DFT results

Ti3TaTe8 [R-3m]
functional: r2SCAN+rVV10
Ti 3d PDOS at E_F (states/eV/Ti atom): 0.92
Ta 5d PDOS at E_F (states/eV/Ta atom): 1.06
Te 5s PDOS at E_F (states/eV/Te atom): 0.006
Te 5p PDOS at E_F (states/eV/Te atom): 0.13